DFT (r2SCAN) run on La₂N₂Se(001) in C2/c, N-terminated, with La beneath, from the bulk band edges finished: ionization energy = 3.79 eV
DFT (r2SCAN) run on FePt₀.₇₅Pd₀.₂₅ in P4/mmm, randomly substituted solid solution finished: mixing energy = -5.8 meV/atom, interaction parameter = -0.062 eV per shared site, net spin moment = 1.79 μB/atom, density = 13.69 g/cm³, volume above Vegard's law = 0.2 %
hybrid DFT (HSE06) run on La₂Ba₉S₁₂(101) in C2/m, terminated by 2 S, with Ba₉La₂S₈ beneath, from the bulk band edges finished: ionization energy = 5.15 eV
r2SCAN with HSE06 band edges run on ordered ZnSe₀.₂₅S₀.₇₅ in R3m, S self-interstitial finished: emission width at 300 K (electron capture at charge +1) = 0.33 eV
DFT (r2SCAN) run on KLi2BO3 in Pnma, (100) surface, ending in K over O finished: filled surface states above valence top = 0.26 eV, empty surface states below conduction bottom = 0.95 eV, tensile surface stress averaged over directions = -0.2 N/m
DFT (r2SCAN) run on monoclinic zinc metasilicate pyroxene(010), terminated by Zn (out of ZnO₂), with 2 O (out of ZnO₂) and Zn beneath finished: outer atoms move out from slab middle (Zn) = -0.36 Å
DFT (r2SCAN) run on ThCr2Si2-type Co₂SrP₂(103), Co-terminated, with P beneath finished: outer atoms move out from slab middle (Co) = -0.24 Å
DFT (r2SCAN) run on AgSiTeO6 in C2/c, (001) surface, ending in half a plane of Ag over 3 O finished: surface energy = 0.79 J/m²
r2SCAN+rVV10 run on C₂₀H₂₄N₂O₁₄Rb₂(001) in P-1, H-terminated, with HO₂ beneath finished: calculated gap at face = 1.97 eV
hybrid DFT (HSE06) run on Cr₅AgS₈(001) in P2₁/m, Ag-terminated, with 2 S beneath, from the bulk band edges finished: electron affinity = 3.67 eV
r2SCAN with HSE06 band edges run on double perovskite calcium magnesium tungstate, La atom occupying a Ca lattice site (remark: further charges may be stable) finished: emission width at 300 K (hole capture at charge 0) = 0.67 eV
r2SCAN with HSE06 band edges run on FeSi-type RuSi in P213, Ga on Si's site, in the growth that favours it most finished: formation energy with Fermi level at valence band top (charge 0) = 0.70 eV, formation energy with Fermi level at valence band top (charge -1) = 0.71 eV
r2SCAN+rVV10 with HSE06 band edges run on K2AgSb in Cmcm, Ba on K's site, in the growth that favours it most finished: formation energy with Fermi level at valence band top (charge +1) = -0.46 eV, formation energy with Fermi level at valence band top (charge 0) = 1.18 eV
DFT (r2SCAN) run on indium monoselenide(101) in I4/mmm, Se-terminated, with In beneath finished: tensile surface stress averaged over directions = 1.4 N/m
hybrid DFT (HSE06) run on HgCu₂GeTe₂Se₂ in C2, Mg atom occupying a Cu lattice site (remark: further charges may be stable) finished: transition level above valence band (+1/0) = 0.42 eV, transition level below conduction band (+1/0) = 0.00 eV
r2SCAN with HSE06 band edges run on MgB₂C₂ in Cmce, vanadium atom occupying a Mg lattice site, 8d: 0.15, 0, 0 finished: zero phonon line (electron capture at charge +1) = 1.43 eV, relaxation energy (electron capture at charge +1) = 0.19 eV, mean phonon energy (electron capture at charge +1) = 77 meV, lower bound on the Huang Rhys factor (electron capture at charge +1) = 2.4, classical barrier to nonradiative capture (electron capture at charge +1) = 2.07 eV, emission peak if radiative (electron capture at charge +1) = 1.24 eV
r2SCAN with HSE06 band edges run on Ge5Si11 in P1, interstitial H, in the growth that favours it most finished: formation energy with Fermi level at valence band top (charge +1) = 1.66 eV, formation energy with Fermi level at valence band top (charge 0) = 2.42 eV, formation energy with Fermi level at valence band top (charge -1) = 2.72 eV
hybrid DFT (HSE06) run on GaAuS₂ in Cc, Ga antisite on the S site, Wyckoff site 4a, x = 0.17, y = 0.38, z = 0.18 (remark: further charges may be stable) finished: transition level above valence band (-2/-3) = 2.04 eV, transition level below conduction band (-2/-3) = 0.11 eV
DFT (r2SCAN) run on RuCaBa₃O₆(01-12) in R-3c, terminated by half a layer of BaCa, with O beneath finished: work function = 2.22 eV
DFT (r2SCAN) run on TaInSr₂O₆(31-1) in C2/m, O-terminated, with O and O beneath, from the bulk band edges finished: electron affinity = 2.10 eV
DFT (r2SCAN) run on inverse spinel magnesium indium oxide(100) in P4₁22, terminated by half a layer of O, with half a layer of In, half a layer of O and MgIn₃O₄ beneath, from the bulk band edges finished: ionization energy = 7.04 eV
PBE0 run on sinoite (disilicon dinitride oxide), F atom occupying an O lattice site neighboring a N monovacancy (remark: F_O–v_N can rearrange into a lower defect) finished: transition level above valence band (-1/-2) = 5.31 eV
DFT (r2SCAN) run on Gd₃Nb₀.₂Sb₀.₈O₇ in Cmcm, randomly substituted solid solution finished: volume = 13.7 Å³ per atom
DFT (r2SCAN) run on CuLaTeS(010) in P2₁/c, La-terminated, with Te beneath, from the bulk band edges finished: electron affinity = 2.48 eV
r2SCAN with HSE06 band edges run on magnesium metaphosphate in C2/c, Zn atom occupying a Mg lattice site, growth environment most conducive to this defect, lattice site 4c (0.25, 0.25, 0) finished: formation energy with Fermi level at valence band top (charge 0) = 0.10 eV, formation energy with Fermi level at valence band top (charge -1) = 8.47 eV, formation energy with Fermi level at valence band top (charge -2) = 15.88 eV
r2SCAN with HSE06 band edges run on zircon-type holmium arsenate, interstitial H, Δμ at the growth limit of lowest defect ΔHf finished: formation energy with Fermi level in mid gap = 0.86 eV
DFT (r2SCAN) run on AlAg₃Ca₃(100) in C2/m, CaAl-terminated, with Ag beneath finished: surface energy = 0.84 J/m²
DFT (r2SCAN) run on YbFe2Si2 in I4/mmm finished: states at Fermi level with spin-orbit coupling = 1.45 per eV per atom
r2SCAN with HSE06 band edges run on strontium orthostannate in Cmce, O self-interstitial, Δμ at the growth limit of lowest defect ΔHf (remark: further charges may be stable) finished: formation energy with Fermi level at valence band top (charge +2) = 0.71 eV, formation energy with Fermi level at valence band top (charge +1) = 0.70 eV, formation energy with Fermi level at valence band top (charge 0) = 1.72 eV, formation energy with Fermi level at valence band top (charge -1) = 4.70 eV, formation energy with Fermi level at valence band top (charge -2) = 7.54 eV
DFT (r2SCAN) run on InPt₂Y(10-10) in P6₃/mmc, terminated by half a layer of In, with YPt₂ beneath finished: tensile surface stress averaged over directions = 1.6 N/m
r2SCAN with HSE06 band edges run on GaLiSi₂O₆ in C2/c, Li monovacancy, Δμ at the growth limit of lowest defect ΔHf (remark: further charges may be stable; The perfect crystal gains by a distortion that a defect or a carrier set off in another calculation, so it is probably unstable at 0 K, and these numbers are for the undistorted form) finished: formation energy with Fermi level at valence band top (charge 0) = 1.77 eV, formation energy with Fermi level at valence band top (charge -1) = 3.51 eV
r2SCAN with HSE06 band edges run on delafossite CuYO₂ in R-3m, Cu antisite on the Y site, Δμ at the growth limit of lowest defect ΔHf (remark: further charges may be stable) finished: formation energy with Fermi level in mid gap = 0.89 eV